DFT results

TaNb4Se2S2 [C2/m] was studied in DFT-PBEsol, where its mean density of states in a window of roughly ±0.4 eV centred on E_F equals 0.510 states/eV per atom.
Within r²SCAN+D3(BJ)-ATM, the (110) surface of CaSiN2 [I-42d, #122] (d_slab = 9.2 Å) is found to have a conduction band minimum below the vacuum level of 1.42 eV.
VHfS4 [P-3m1, #164] was studied in DFT-r2SCAN, where its mean density of states in a window of roughly ±0.4 eV centred on E_F equals 0.376 states/eV per atom, its spin polarization around the Fermi energy equals 87.63 % and its maximum atom-resolved spin moment equals 1.266 μB.
Within DFT-PBEsol, AuPt8 [I4/mmm, #139] is found to have a mean density of states in a window of roughly ±0.4 eV centred on E_F of 1.463 states/eV per atom.
The (100) surface of In3YMg2 [Cmmm, #65] (d_slab = 9.0 Å) was studied in DFT-HSE06 (remark: doubtful: it includes the strain energy of another functional's geometry), where its γ_surf equals 0.86 J/m^2.
Zn2LiCu2Au4 [C2/m, #12] was studied in DFT-PBEsol, where its B_0 equals 134 GPa.
A neutral Zr vacancy (V(Zr)) in Sn2ZrSe6 [P-3m1, #164] (36-atom supercell, referenced to the pure elements) was studied in DFT (LDA) (remark: doubtful: it includes the strain energy of another functional's geometry), where its E_f equals 6.69 eV.
Within DFT-PBEsol, a Sb-for-Ge substitution (Sb(Ge)) in Y6Ge2SnSe3 [P-1, #2] (1 out of 6) is found to have a mean density of states in a window of roughly ±0.4 eV centred on E_F of 0.274 states/eV per atom.
A neutral Sn antisite on the Au site (Sn(Au)) in Sn2Ni3CuAu [P1, #1] (35-atom supercell, referenced to the pure elements) was studied in optB88-vdW (remark: doubtful: it includes the strain energy of another functional's geometry), where its E_f equals 0.18 eV.
Within r²SCAN+SOC, a Ge-for-P substitution (Ge(P)) in CuAg2PSe4 [I-4, #82] (1 out of 5) is found to have a ΔE_sub of -0.51 eV.
Within DFT-r2SCAN, the (010) surface of Cu5Sc6Mg [Cmmm, #65] (d_slab = 6.9 Å) (remark: doubtful) is found to have a mean density of states in a window of roughly ±0.2 eV centred on E_F of 0.897 states/eV per atom.
Within PET-OMat-S+D3(BJ) (machine-learned potential), GaGeSe [C2/m, #12] is found to have a mean atomic volume of 24.3 Å3/atom.